Calculated properties

crystal & space group & case & functional & remark & result \\
\hline
Mg$_{2}$Co$_{3}$Ga & - & (10-10)-oriented film, thickness t ≈ 8 Å (ordered-cell indices) & HSE06 & - & magnetic moment 1.0 μB per atom \\
MnPt2Cu6 & C2/m & (100) surface, 5.3 Å film & r2SCAN & not the ground state & work function 4.2 eV \\
Rh & Fm-3m, No. 225 & neutral nitrogen at an interstitial site, 27-site supercell & PBEsol & doubtful: the average over energy may be far from the value at the Fermi level itself, and can even change the other way & density of states within about 0.4 eV of the Fermi level 1.366 states/eV per atom \\
Li$_{2}$RaGeSe$_{4}$ & I-42m, No. 121 & - & PET-MAD-S 1.6 (machine-learned potential) & - & shear modulus (Hill average) 15.47 GPa; Young's modulus (Hill average) 41.11 GPa; elastic constant C11 57.56 GPa; elastic constant C12 30.13 GPa; elastic constant C13 32.53 GPa; elastic constant C33 53.63 GPa \\
LaZn$_{4}$ & Cmcm, No. 63 & neutral zinc vacancy (site 1 of 3), 30-site supercell & r²SCAN+SOC & - & density of states within about 0.4 eV of the Fermi level 0.584 states/eV per atom \\
PtPdCu2 & Fm-3m & (110) surface, 6.3 Å film & PBEsol & doubtful & density of states within about 0.2 eV of the Fermi level 1.349 states/eV per atom \\
ZrPtIn$_{2}$ & P4/mmm, No. 123 & - & r2SCAN & - & density of states within about 0.4 eV of the Fermi level 0.420 states/eV per atom \\
KBa2O6I & R-3 & neutral K-on-Ba antisite, 30-atom cell, from the pure elements & r²SCAN+rVV10 & doubtful: it includes the strain energy of another functional's geometry & formation energy 4.9 eV \\
VPd$_{2}$Ag & P4/mmm, No. 123 & - & PBEsol & - & density of states within about 0.4 eV of the Fermi level 0.855 states/eV per atom \\
CuBS$_{2}$ & I-42d, No. 122 & substitutional platinum impurity at the boron site, sublattice concentration 1/8 & PBEsol & - & net spin moment of the cell 0.919 μB; largest spin moment on one atom 0.228 μB \\
MoMnCo$_{2}$ & P4/mmm, No. 123 & neutral hydrogen at an interstitial site, 32-atom supercell, elemental reference states & r²SCAN+rVV10 & doubtful: it includes the strain energy of another functional's geometry & formation energy 0.0 eV \\
NaCdAs & Pnma & (001) surface, 4.0 Å film & r2SCAN & - & mean distance to the nearest neighbour 2.728 Å; distance between the film's outermost nuclei 2.764 Å; shortest distance between two atoms 2.636 Å \\